[PBEsol on rescaled r²SCAN geometries] orthorhombic TiSi2 in #70, freestanding 1.07 nm thick membrane with (001) surface orientation, made, thickness of 5 atomic layers, top surface covered by an ordered layer of adsorbed chlorine at 5.1 atoms nm⁻², lattice parameters ordered a < b < c: electronic density of states D(EF) per atom of the conducting material = 0.324 states/(eV atom)
[RPBE on rescaled r²SCAN geometries] tetragonal Al3Hf in #139, freestanding 3.05 nm thick membrane with (112) surface orientation, made, Al3Ti-type (D0₂₂), slab of 13 atomic layers: DOS at EF = 0.370 states/(eV atom)